Calculated properties

According to LDA, Cd2GaLiTe4 [I-4, tetragonal] has a compression modulus of 39 GPa.